First-principles data

ωB97M-V//ωB97X-D3(BJ) predicts that gaseous Ni(N(CH3)2)Cp has a ground-state spin multiplicity (2S+1) of 3. ωB97M-V//ωB97X-D3(BJ) gives gaseous Te(OH)⁺ (cation of: hydroxotellurium) a multiplicity of the electronic ground state of 3. ωB97M-V//ωB97X-D3(BJ) predicts that gaseous Mo(MeCp)2⁻ (anion of: bis(methylcyclopentadienyl)molybdenum) has a multiplicity of the electronic ground state of 2. ωB97M-V//ωB97X-D3(BJ) gives gaseous Ni(EtCp)⁺ (cation of: (ethylcyclopentadienyl)nickel) (remark: a ground state's spin is unsure) a multiplicity of the electronic ground state of 3. ωB97M-V//ωB97X-D3(BJ) predicts that gaseous SnF2Cl⁺ (cation of: chlorodifluorotin) has a multiplicity of the electronic ground state of 1. ωB97M-V//ωB97X-D3(BJ) predicts that gaseous C(OH)2 (name: dihydroxocarbon) has a multiplicity of the electronic ground state of 1. ωB97M-V//ωB97X-D3(BJ) predicts that gaseous SiH3SiH2 has a ground-state spin multiplicity (2S+1) of 2. ωB97M-V//ωB97X-D3(BJ) predicts that gaseous ClO⁺ (cation of: chlorine monoxide) has a multiplicity of the electronic ground state of 3. ωB97M-V//ωB97X-D3(BJ) predicts that gaseous HfCl2(NEt2)⁻ (anion of: dichloro(diethylamido)hafnium) has a multiplicity of the electronic ground state of 1. ωB97M-V//PBE0-D3(BJ) gives gaseous NbBr a ground-state spin multiplicity (2S+1) of 5. ωB97M-V//ωB97X-D3(BJ) gives gaseous GaMe(iBu)⁻ (anion of: isobutyl(methyl)gallium) a multiplicity of the electronic ground state of 1. ωB97M-V//ωB97X-D3(BJ) predicts that gaseous FeCl2(CO)4⁺ (cation of: tetracarbonyldichloroiron) has a multiplicity of the electronic ground state of 2. ωB97M-V//ωB97X-D3(BJ) gives gaseous Ru(dmbd)⁺ (cation of: (2,3-dimethylbutadiene)ruthenium) a multiplicity of the electronic ground state of 2. ωB97M-V//ωB97X-D3(BJ) gives gaseous TiF2(OH)⁻ (anion of: difluoro(hydroxo)titanium) a multiplicity of the electronic ground state of 1. ωB97M-V//ωB97X-D3(BJ) predicts that gaseous Zr(MeCp)2(OMe)⁺ (cation of: methoxobis(methylcyclopentadienyl)zirconium) has a multiplicity of the electronic ground state of 1. ωB97M-V//PBE0-D3(BJ) gives gaseous Ru(PhEt)(cod) (PhEt: ethylbenzene, cod: 1,5-cyclooctadiene) a ground-state spin multiplicity (2S+1) of 1. ωB97M-V//ωB97X-D3(BJ) gives gaseous IrF2 (name: iridium difluoride) a multiplicity of the electronic ground state of 4. ωB97M-V//ωB97X-D3(BJ) gives gaseous Ni(MeCp)H⁺ (cation of: hydrido(methylcyclopentadienyl)nickel) a multiplicity of the electronic ground state of 2. ωB97M-V//ωB97X-D3(BJ) predicts that gaseous TiF3(NH3)⁻ (in loosely held pieces, anion of: amminetrifluorotitanium) (remark: a ground state's spin is unsure; spin-contaminated) has a multiplicity of the electronic ground state of 1. ωB97M-V//ωB97X-D3(BJ) predicts that gaseous RuEt(CO)⁻ (anion of: carbonyl(ethyl)ruthenium) (remark: a ground state's spin is unsure) has a multiplicity of the electronic ground state of 1. ωB97M-V//ωB97X-D3(BJ) predicts that gaseous InCl(OtBu)⁺ (cation of: (tert-butoxo)chloroindium) (remark: the ion is at best metastable) has a multiplicity of the electronic ground state of 1. ωB97M-V//ωB97X-D3(BJ) predicts that gaseous Sb(SiMe3)2⁺ (cation of: bis(trimethylsilyl)antimony) (remark: a ground state's spin is unsure) has a multiplicity of the electronic ground state of 1. ωB97M-V//ωB97X-D3(BJ) gives gaseous V(NMe2)4⁻ (anion of: tetrakis(dimethylamido)vanadium) a multiplicity of the electronic ground state of 3. ωB97M-V//ωB97X-D3(BJ) predicts that gaseous RuOCl⁻ (anion of: chlorooxoruthenium) has a multiplicity of the electronic ground state of 5. ωB97M-V//ωB97X-D3(BJ) gives gaseous ZrCl3 a ground-state spin multiplicity (2S+1) of 2. ωB97M-V//PBE0-D3(BJ) gives gaseous MoOI3 a ground-state spin multiplicity (2S+1) of 2. ωB97M-V//ωB97X-D3(BJ) predicts that gaseous BHMe⁻ (anion of: hydrido(methyl)boron) has a multiplicity of the electronic ground state of 1. ωB97M-V//ωB97X-D3(BJ) gives gaseous Si2⁻ (anion of: disilicon) a multiplicity of the electronic ground state of 2. ωB97M-V//ωB97X-D3(BJ) gives gaseous MoCl5(NHMe2)⁻ (anion of: pentachloro(dimethylamine)molybdenum) a multiplicity of the electronic ground state of 3. ωB97M-V//PBE0-D3(BJ) predicts that gaseous Mn(CF3)(CO)5 has a ground-state spin multiplicity (2S+1) of 1. ωB97M-V//ωB97X-D3(BJ) gives gaseous TaCl2I (name: dichloroiodotantalum) (remark: a ground state's spin is unsure) a multiplicity of the electronic ground state of 3. ωB97M-V//ωB97X-D3(BJ) gives gaseous Ir(C2H4)2⁻ (anion of: bis(ethylene)iridium) a multiplicity of the electronic ground state of 1.